formula	space group	case	theory	remark	result
amorphous oxide with a metal composition of In:Ga:Zn = 4:2:3	-	Ga atom (neighbours O at 1.79, 1.93, 1.99, 2.00 and 2.02 Å; nearest metal Ga at 2.92 Å), defect-free quenched configuration #4	LAK ΔSCF on r2SCAN geometries	not checked against measurements; a learned potential made the glass	Ga 2p core-level shift (CLS) from the mean Ga binding energy in the pristine film -0.37 eV
amorphous oxide with a metal composition of In:Ga:Zn = 1:3:2	-	Ga atom (neighbours O at 1.89, 1.90, 1.98 and 2.08 Å; H at 1.83 Å; nearest metal Zn at 2.87 Å; 1.76 Å from the defect) at an O vacancy holding one H (charge -1; as H on metal; the missing O was bonded to 2 In and 1 Ga; nearest metals Ga at 1.8 Å, In at 1.8 Å, In at 2.0 Å, Ga at 3.2 Å and Ga at 3.2 Å)	HSE06 ΔSCF on r2SCAN geometries	not checked against measurements; a learned potential made the glass; it may ionize in a larger cell; metals trap two of the electrons, and in HSE06 such forms are almost never as stable as charge +1; without the cell's charged background, about 0.2 eV higher per unit of positive charge	Ga 2p core-level shift (CLS) from the mean Ga binding energy in the pristine film 0.00 eV
low-density amorphous structure of InGaZnO$_{4}$ at 4.75 grams per cubic centimetre	-	Ga atom (neighbours O at 1.83, 1.92, 1.92 and 2.06 Å; H at 1.71 Å; nearest metal Zn at 2.89 Å; 1.71 Å from the defect) at interstitial H (charge -1; as H on metal; nearest metals Ga at 1.7 Å, In at 2.0 Å, In at 2.4 Å, In at 3.2 Å and Ga at 3.4 Å)	HSE06 ΔSCF on r2SCAN geometries	not checked against measurements; a learned potential made the glass; usually not the lowest form at this charge; without the cell's charged background, about 0.2 eV higher per unit of positive charge	Ga 2p core-level shift (CLS) from the mean Ga binding energy in the pristine film -0.32 eV
amorphous In-Ga-Zn oxide (In:Ga:Zn = 2:1:1)	-	Ga atom (with a share of the trapped electrons; neighbours O at 1.87, 1.90 and 1.98 Å; nearest metal In at 2.75 Å; 1.54 Å from the defect) at an O vacancy (charge 0; the missing O was bonded to 1 In, 1 Ga and 1 Zn; nearest metals Ga at 1.5 Å, In at 1.7 Å, Zn at 2.0 Å, Ga at 3.1 Å and Zn at 3.5 Å)	HSE06 ΔSCF on r2SCAN geometries	not checked against measurements; a learned potential made the glass	Ga 2p core-level shift (CLS) from the mean Ga binding energy in the pristine film 0.09 eV
amorphous oxide with a metal composition of In:Ga:Zn = 2:3:1	-	Ga atom (with a share of the trapped electrons; neighbours O at 1.86, 1.92 and 1.94 Å; nearest metal In at 2.70 Å; 3.41 Å from the defect) at interstitial H (charge -1; as a hydroxyl; nearest metals Zn at 2.5 Å, Ga at 2.6 Å, In at 2.8 Å, In at 2.9 Å and In at 3.0 Å)	r2SCAN ΔSCF	not checked against measurements; a learned potential made the glass; metals trap two of the electrons, and in HSE06 such forms are almost never as stable as charge +1; includes a lasting rearrangement of the glass; without the cell's charged background, about 0.2 eV higher per unit of positive charge	Ga 2p core-level shift (CLS) from the mean Ga binding energy in the pristine film -0.66 eV
amorphous Ga-Zn oxide (Ga:Zn = 1:2)	-	metal atom (of those within 4 Å) whose 1s level changes most at interstitial H (charge +1)	r2SCAN ΔSCF	not checked against measurements; a learned potential made the glass; without the cell's charged background, about 0.2 eV higher per unit of positive charge; most sites include a lasting rearrangement of the glass	mean Ga 2p core-level binding-energy shift over 5 Ga sites (relative to the Ga mean in the defect-free film) 0.12 eV; lowest Ga 2p chemical shift from the mean gallium binding energy in the defect-free film (5 sites where the atom is gallium) -0.13 eV; Ga 2p core-level shift (CLS) from the mean Ga 2p BE of the defect-free film, maximum across the 5 sites that are Ga 0.42 eV
amorphous oxide with a metal composition of In:Ga:Zn = 5:1:6	-	Ga atom (neighbours O at 1.83, 1.89 and 1.89 Å; H at 1.62 Å; nearest metal Zn at 3.13 Å; 1.62 Å from the defect) at an O vacancy holding one H (charge -1; as H on metal; the missing O was bonded to 1 In, 1 Ga and 1 Zn; nearest metals Ga at 1.8 Å, Zn at 2.1 Å, In at 2.7 Å, In at 3.0 Å and Zn at 3.0 Å)	r2SCAN ΔSCF	not checked against measurements; a learned potential made the glass; it may ionize in a larger cell; metals trap two of the electrons, and in HSE06 such forms are almost never as stable as charge +1; includes a lasting rearrangement of the glass; without the cell's charged background, about 0.2 eV higher per unit of positive charge	Ga 2p core-level shift (CLS) from the mean Ga binding energy in the pristine film 0.52 eV
beta-Ga2O3	C2/m	vacancy of O, charge 0, on the O site with 3 Ga at 1.84 to 1.94 Å, atom: Ga with 5 O at 1.90 to 2.03 Å, 2.1 Å from the defect	HSE06 ΔSCF on r2SCAN geometries	such values missed their lab check, which had only other elements	Ga 2p BE shift referenced to the same crystallographic site in the pristine host 0.33 eV; Ga 2p binding energy minus its site-averaged value in the defect-free lattice 0.29 eV
amorphous ternary oxide containing gallium and zinc in a mole ratio of 5 to 1	-	Ga atom (with a share of the trapped electrons; neighbours O at 1.86, 1.88 and 1.98 Å; nearest metal Ga at 2.38 Å; 1.7 Å from the defect) at an O vacancy holding one H (charge -1; as H on metal; the missing O was bonded to 2 Ga and 2 Zn; nearest metals Ga at 1.4 Å, Ga at 1.7 Å, Ga at 2.1 Å, Ga at 3.0 Å and Ga at 3.6 Å)	r2SCAN ΔSCF	not checked against measurements; a learned potential made the glass; metals trap two of the electrons, and in HSE06 such forms are almost never as stable as charge +1; without the cell's charged background, about 0.2 eV higher per unit of positive charge	Ga 2p core-level shift (CLS) from the mean Ga binding energy in the pristine film -0.50 eV
In$_{0.5}$Ga$_{0.5}$P coherently grown on (001)-oriented GaAs	-	Ga atom (bonded to 4 As at 2.45 Å; 9.2 Å into the GaAs from the interface) in a stack	r2SCAN ΔSCF on HSE06 geometries	atoms' shifts narrowly missed their lab check; one small model of the interface; the alloy is an ordered stand-in	Ga 2p chemical shift from the average binding energy in the bulk-like region of the GaAs 0.00 eV
amorphous oxide with a metal composition of In:Ga:Zn = 2:1:2	-	Ga atom (neighbours O at 1.84, 1.88, 1.95, 1.97 and 2.09 Å; nearest metal Zn at 2.96 Å), defect-free quenched configuration #4	HSE06 ΔSCF on r2SCAN geometries	not checked against measurements; a learned potential made the glass	Ga 2p core-level shift (CLS) from the mean Ga binding energy in the pristine film -0.10 eV
amorphous ternary oxide containing indium and gallium in a mole ratio of 1 to 1	-	Ga atom (neighbours O at 1.84, 1.88, 1.91 and 1.93 Å; nearest metal Ga at 2.95 Å; 2.35 Å from the defect) at an O vacancy (charge +2; the missing O was bonded to 1 In and 2 Ga; nearest metals Ga at 2.3 Å, Ga at 2.3 Å, Ga at 2.6 Å, Ga at 2.8 Å and In at 3.1 Å)	r2SCAN ΔSCF	not checked against measurements; a learned potential made the glass; without the cell's charged background, about 0.2 eV higher per unit of positive charge	Ga 2p core-level shift (CLS) from the mean Ga binding energy in the pristine film 0.56 eV
amorphous oxide with a metal composition of In:Ga:Zn = 2:2:1	-	Ga atom (neighbours O at 1.89, 1.97, 1.99, 2.06 and 2.07 Å; H at 1.78 Å; nearest metal In at 3.10 Å; 1.78 Å from the defect) at interstitial H (charge -1; as H on metal; nearest metals Ga at 1.8 Å, In at 2.0 Å, In at 2.7 Å, In at 3.0 Å and Ga at 3.0 Å)	r2SCAN ΔSCF	not checked against measurements; a learned potential made the glass; usually not the lowest form at this charge; without the cell's charged background, about 0.2 eV higher per unit of positive charge	Ga 2p core-level shift (CLS) from the mean Ga binding energy in the pristine film -0.40 eV
amorphous oxide with a metal composition of In:Ga:Zn = 1:3:6	-	Ga atom (neighbours O at 1.80, 1.84 and 1.93 Å; H at 1.60 Å; nearest metal Zn at 2.95 Å; 1.6 Å from the defect) at interstitial H (charge -1; as H on metal; nearest metals Ga at 1.6 Å, Zn at 1.9 Å, Zn at 2.6 Å, Ga at 2.7 Å and Ga at 3.1 Å)	HSE06 ΔSCF on r2SCAN geometries	not checked against measurements; a learned potential made the glass; usually not the lowest form at this charge; without the cell's charged background, about 0.2 eV higher per unit of positive charge	Ga 2p core-level shift (CLS) from the mean Ga binding energy in the pristine film -0.31 eV
amorphous oxide with a metal composition of In:Ga:Zn = 1:4:1	-	Ga atom (neighbours O at 1.89, 1.94, 1.94 and 2.20 Å; H at 1.57 Å; nearest metal Ga at 2.86 Å; 1.57 Å from the defect) at an O vacancy holding two H (charge 0; as two H on metals; the missing O was bonded to 1 In and 2 Ga; nearest metals Ga at 2.1 Å, Ga at 2.4 Å, In at 2.5 Å, Ga at 2.9 Å and Ga at 3.3 Å)	HSE06 ΔSCF on r2SCAN geometries	not checked against measurements; a learned potential made the glass	Ga 2p core-level shift (CLS) from the mean Ga binding energy in the pristine film -0.11 eV
amorphous In-Ga-Zn oxide (In:Ga:Zn = 1:2:1)	-	Ga atom (neighbours O at 1.80, 1.85 and 1.86 Å; H at 1.58 Å; nearest metal Zn at 2.98 Å; 1.58 Å from the defect) at an O vacancy holding one H (charge -1; as H on metal; the missing O was bonded to 3 Ga; nearest metals Ga at 1.4 Å, Zn at 2.0 Å, Ga at 2.3 Å, Zn at 3.0 Å and Ga at 3.2 Å)	LAK ΔSCF on r2SCAN geometries	not checked against measurements; a learned potential made the glass; metals trap two of the electrons, and in HSE06 such forms are almost never as stable as charge +1; without the cell's charged background, about 0.2 eV higher per unit of positive charge	Ga 2p core-level shift (CLS) from the mean Ga binding energy in the pristine film -0.22 eV
amorphous oxide with a metal composition of In:Ga:Zn = 3:1:2	-	Ga atom (neighbours O at 1.82, 1.85 and 1.88 Å; H at 1.59 Å; nearest metal Ga at 2.93 Å; 1.59 Å from the defect) at an O vacancy holding one H (charge +1; as H on metal; the missing O was bonded to 1 In, 1 Ga and 2 Zn; nearest metals Ga at 1.7 Å, In at 2.2 Å, Zn at 2.9 Å, Zn at 3.0 Å and Zn at 3.0 Å)	LAK ΔSCF on r2SCAN geometries	not checked against measurements; a learned potential made the glass; includes a lasting rearrangement of the glass; without the cell's charged background, about 0.2 eV higher per unit of positive charge	Ga 2p core-level shift (CLS) from the mean Ga binding energy in the pristine film 0.28 eV
amorphous ternary oxide containing indium and gallium in a mole ratio of 1 to 5	-	Ga atom (with a share of the trapped electrons; neighbours O at 1.90, 1.90 and 1.92 Å; nearest metal Ga at 2.56 Å; 1.35 Å from the defect) at an O vacancy (charge 0; the missing O was bonded to 4 Ga; nearest metals Ga at 1.3 Å, Ga at 1.6 Å, Ga at 2.3 Å, Ga at 2.3 Å and Ga at 3.4 Å)	LAK ΔSCF on r2SCAN geometries	not checked against measurements; a learned potential made the glass	Ga 2p core-level shift (CLS) from the mean Ga binding energy in the pristine film -0.50 eV
amorphous oxide with a metal composition of In:Ga:Zn = 3:2:1	-	Ga atom (neighbours O at 1.87, 1.91, 1.93 and 2.31 Å; H at 1.56 Å; nearest metal Ga at 2.97 Å; 1.56 Å from the defect) at interstitial H (charge -1; as H on metal; nearest metals Ga at 1.6 Å, In at 2.5 Å, In at 2.7 Å, Ga at 3.2 Å and Ga at 3.3 Å)	r2SCAN ΔSCF	not checked against measurements; a learned potential made the glass; usually not the lowest form at this charge; includes a lasting rearrangement of the glass; without the cell's charged background, about 0.2 eV higher per unit of positive charge	Ga 2p core-level shift (CLS) from the mean Ga binding energy in the pristine film -0.20 eV
c-silicon	-	$\mathrm{Ga_{Si}}$–$\mathrm{C_{i}}$ center, charge -1, atom: Ga with 4 Si at 2.40 to 2.60 Å, part of the defect	HSE06 ΔSCF on r2SCAN geometries	such values missed their lab check, which had only other elements; one k-point can split like atoms by about 0.3 eV	Ga 2p BE shift referenced to the gallium-on-silicon defect with charge -1 0.49 eV
amorphous oxide with a metal composition of In:Ga:Zn = 1:1:2	-	Ga atom (neighbours O at 1.81, 1.84 and 1.85 Å; H at 1.66 Å; nearest metal Zn at 2.98 Å; 1.66 Å from the defect) at an O vacancy holding one H (charge +1; as H on metal; the missing O was bonded to 1 Ga and 2 Zn; nearest metals Ga at 1.8 Å, Zn at 2.0 Å, Zn at 2.5 Å, Zn at 3.5 Å and Zn at 3.7 Å)	LAK ΔSCF on r2SCAN geometries	not checked against measurements; a learned potential made the glass; without the cell's charged background, about 0.2 eV higher per unit of positive charge	Ga 2p core-level shift (CLS) from the mean Ga binding energy in the pristine film 0.41 eV
amorphous oxide with a metal composition of In:Ga:Zn = 3:1:1	-	Ga atom (with a share of the trapped electrons; neighbours O at 1.85, 1.86 and 1.90 Å; nearest metal Ga at 2.34 Å; 5.69 Å from the defect) at interstitial H (charge -1; as a hydroxyl; nearest metals Ga at 2.5 Å, In at 2.7 Å, In at 3.0 Å, In at 3.0 Å and In at 3.3 Å)	LAK ΔSCF on r2SCAN geometries	not checked against measurements; a learned potential made the glass; it may ionize in a larger cell; metals trap two of the electrons, and in HSE06 such forms are almost never as stable as charge +1; includes a lasting rearrangement of the glass; without the cell's charged background, about 0.2 eV higher per unit of positive charge	Ga 2p core-level shift (CLS) from the mean Ga binding energy in the pristine film -0.80 eV
diamond-cubic Ge	Fd-3m	Ga on Ge's site next to interstitial H, at the measured lattice, charge 0, atom: Ga with 1 H at 1.72 Å and 3 Ge at 2.40 Å, part of the defect	r2SCAN ΔSCF	such values missed their lab check, which had only other elements; one k-point can split like atoms by about 0.3 eV	Ga 2p BE shift referenced to the gallium-on-germanium defect with charge -1 0.73 eV; initial-state component of the Ga 2p XPS chemical shift, referenced to gallium substituting for germanium in the -1 charge state 0.66 eV; final-state contribution to the Ga 2p core-level shift relative to Ga on the Ge site in charge state -1 0.07 eV
Al$_{2}$SiO$_{5}$ layer on the (0001) surface of GaN	-	Ga atom (bonded to 4 N at 1.94 to 1.95 Å; 6.1 Å into the GaN from the interface at the Ga face (0001) of GaN) in a stack	HSE06 ΔSCF	atoms' shifts narrowly missed their lab check; one small model of the interface	Ga 2p chemical shift from the average binding energy in the bulk-like region of the GaN 0.00 eV
HfO2 on GaN(0001)	-	Ga atom (bonded to 1 O at 1.89 Å and 3 N at 1.94 to 1.97 Å; 0.8 Å into the GaN from the interface at the Ga face (0001) of GaN) in a stack	HSE06 ΔSCF	atoms' shifts narrowly missed their lab check; one small model of the interface	Ga 2p chemical shift from the average binding energy in the bulk-like region of the GaN 0.20 eV
amorphous SiO2 on β-Ga2O3(-201)	-	Ga atom (bonded to 6 O at 1.87 to 2.12 Å; 2.5 Å into the β-Ga2O3 from the interface) in a stack	HSE06 ΔSCF	atoms' shifts narrowly missed their lab check; one small model of the interface	Ga 2p core-electron binding energy (CEBE) minus its mean inside the β-Ga$_{2}$O$_{3}$ -0.15 eV
a-Al$_{2}$O$_{3}$/a-InGaZn$_{4}$O$_{7}$ stack	-	Ga atom (bonded to 4 O at 1.81 to 1.89 Å; 3.0 Å into the amorphous InGaZn4O7 from the interface) in a stack	PBEsol ΔSCF on HSE06 geometries	atoms' shifts narrowly missed their lab check; one small model of the interface	Ga 2p CLS vs. mean BE inside a-InGaZn$_{4}$O$_{7}$ -0.25 eV; initial-state component of the gallium 2p chemical shift from the mean peak position inside the amorphous InGaZn$_{4}$O$_{7}$ -0.25 eV; total minus initial-state Ga 2p core-level shift (both relative to the mean line inside the amorphous InGaZn$_{4}$O$_{7}$) 0.00 eV
Al$_{2}$O$_{3}$ on In$_{0.5}$Ga$_{0.5}$As(001) (cation-term.)	-	Ga atom (bonded to 3 As at 2.39 to 2.42 Å; 3.1 Å from the defect's centre; 6.1 Å into the In0.5Ga0.5As from the interface) at an As vacancy (charge +1; 7.9 Å into the In0.5Ga0.5As from the interface) in a stack	PBEsol ΔSCF on HSE06 geometries	atoms' shifts narrowly missed their lab check; one small model of the interface; the alloy is an ordered stand-in	ΔE$_{B}$(Ga 2p) with respect to the mean E$_{B}$ inside the In$_{0.5}$Ga$_{0.5}$As without the defect 0.53 eV; gallium 2p chemical shift excluding final-state screening, referred to the average photoemission line inside the In$_{0.5}$Ga$_{0.5}$As without the defect 0.60 eV; total Ga 2p BE shift minus its initial-state part (ref. mean line inside defect-free In$_{0.5}$Ga$_{0.5}$As) -0.07 eV
amorphous ternary oxide containing indium and gallium in a mole ratio of 3 to 1	-	Ga atom (with a share of the trapped electrons; neighbours O at 1.88, 1.90 and 1.93 Å; nearest metal In at 2.69 Å; 1.7 Å from the defect) at an O vacancy holding one H (charge -1; as H on metal; the missing O was bonded to 1 In and 2 Ga; nearest metals Ga at 1.7 Å, Ga at 1.9 Å, In at 2.0 Å, In at 3.2 Å and Ga at 3.2 Å)	r2SCAN ΔSCF	not checked against measurements; a learned potential made the glass; it may ionize in a larger cell; metals trap two of the electrons, and in HSE06 such forms are almost never as stable as charge +1; without the cell's charged background, about 0.2 eV higher per unit of positive charge	Ga 2p core-level shift (CLS) from the mean Ga binding energy in the pristine film -0.73 eV
Al2O3 on Ga-terminated GaAs(001)	-	Ga atom (bonded to 4 As at 2.45 to 2.47 Å; 9.0 Å into the GaAs from the interface) in a stack	HSE06 ΔSCF	atoms' shifts narrowly missed their lab check; one small model of the interface	Ga 2p chemical shift from the average binding energy in the bulk-like region of the GaAs 0.01 eV
a-HfO$_{2}$/a-InGaZn$_{4}$O$_{7}$ stack	-	Ga atom (bonded to 3 O at 1.88 to 1.94 Å and 1 N at 1.90 Å; bonded to the added N; at the interface) at an O vacancy with 2 N in place of 2 O beside it (charge 0; 1.1 Å into the amorphous InGaZn4O7 from the interface) in a stack	PBEsol ΔSCF on HSE06 geometries	atoms' shifts narrowly missed their lab check; one small model of the interface; includes a wider rearrangement of the stack	Ga 2p CLS vs. the same atom with the defect absent -0.34 eV; Ga 2p initial-state shift referenced to the same atom without the defect -0.09 eV; Ga 2p chemical shift due to final-state effects, relative to the same atom in the defect-free system -0.25 eV
a-Al$_{2}$O$_{3}$/a-InGaZnO$_{4}$ stack	-	Ga atom (bonded to 4 O at 1.88 to 2.13 Å and 1 N at 1.95 Å; bonded to the added N; 1.1 Å into the amorphous InGaZnO4 from the interface) at an O vacancy with added N (charge 0; spin moment 1 μB; 0.6 Å into the amorphous InGaZnO4 from the interface) in a stack	r2SCAN ΔSCF on HSE06 geometries	atoms' shifts narrowly missed their lab check; one small model of the interface; the mean of any spin-split line	core-level shift (CLS) of Ga 2p from its mean binding energy inside the pristine (defect-free) amorphous InGaZnO$_{4}$ -0.03 eV